{"compound": "Nb3Cu2Pb2", "space_group": "I4/mmm, #139", "method": "r2SCAN", "volume [Å³/atom]": 20.0}
{"compound": "Ta3B4", "space_group": "Immm", "system": "(015) surface", "method": "r2SCAN", "work function [eV]": 4.59}
{"compound": "CaY3CuAu3Si4(201) surface", "space_group": "C2/m, #12", "method": "r2SCAN", "surface energy [J/m2]": 1.20}
{"compound": "ZrGa2", "space_group": "I41/amd", "system": "(118) surface", "method": "r2SCAN", "work function [eV]": 4.12}
{"compound": "Y2MgBe2Si2O10", "space_group": "P2_1/c, #14", "method": "r2SCAN", "density [g/cm³]": 3.99, "energy above competing phases [meV/atom]": 82, "cohesive energy [eV/atom]": 6.52}
{"compound": "Li2CdTe2", "space_group": "R3m, #160", "method": "r2SCAN+rVV10", "magnetic moment [μB/atom]": 0.00}
{"compound": "SrPbO3", "space_group": "R-3, #148", "method": "r2SCAN", "magnetic moment [μB/atom]": 0.00}
{"compound": "PbBiMn2AlO8", "space_group": "Cm, #8", "method": "r2SCAN+rVV10", "bulk modulus [GPa]": 94}
{"compound": "SrNdGaO4", "space_group": "Cmcm, #63", "method": "HSE06", "remark": "4f levels left out", "theoretical band gap [eV]": 4.83}
{"compound": "Ta13O33", "space_group": "C2", "method": "r2SCAN", "theoretical band gap [eV]": 0.85}
{"compound": "W3MoC4", "space_group": "Imm2, #44", "method": "r2SCAN", "volume [Å³/atom]": 10.4}
{"compound": "hexagonal Laves phase ZrAl2", "method": "r2SCAN", "shear modulus [GPa]": 99, "Young's modulus [GPa]": 234}
{"compound": "Li2PbHgTe4", "space_group": "I-42m, #121", "method": "r2SCAN+rVV10", "volume [Å³/atom]": 33.0}
{"compound": "HfGe(210) surface", "space_group": "Pnma, #62", "system": "slab: large", "method": "r2SCAN", "adsorption energy of H by r2SCAN [eV]": -0.08}
{"compound": "CuZn14Ga3Al6TaV7N32", "space_group": "P1, #1", "method": "r2SCAN", "energy above competing phases [meV/atom]": 26}
{"compound": "Li3VO4(101) surface", "space_group": "I-42m, #121", "method": "r2SCAN+rVV10", "surface energy [J/m2]": 0.94}
{"compound": "FeNiGa6(111) surface", "space_group": "Pmn2_1, #31", "method": "r2SCAN", "remark": "on the FeGa2 side of (111), with the saddle 0.72 eV below the gas", "barrier to splitting gaseous H2 in r2SCAN [eV]": 0}
{"compound": "CaSi4O9", "space_group": "C2", "method": "a search for surface states (r2SCAN)", "theoretical reach of filled surface states into the gap [eV]": 0.03}
{"compound": "B2 PdCu", "space_group": "Pm-3m", "method": "revTPSS", "density [g/cm³]": 10.89, "states at Fermi level [per eV per atom]": 0.73}
{"compound": "Ba2AgReO6", "space_group": "Fm-3m, #225", "method": "r2SCAN", "bulk modulus [GPa]": 104}
{"compound": "TiVAl2", "space_group": "I4/mmm, #139", "method": "r2SCAN", "bulk modulus [GPa]": 115}
{"compound": "LiMg7Hg7MoSe8S8", "space_group": "Pm, #6", "method": "r2SCAN+rVV10", "formation energy [eV/atom]": -0.83}
{"compound": "TiSiAs", "space_group": "Pnma, #62", "method": "r2SCAN", "density [g/cm³]": 5.28, "energy above competing phases [meV/atom]": 85, "cohesive energy [eV/atom]": 4.70, "states at Fermi level [per eV per atom]": 0.50}
{"compound": "Zn23GeMo8N32", "space_group": "P1, #1", "system": "spin-unpolarized", "method": "r2SCANh", "theoretical band gap [eV]": 1.63}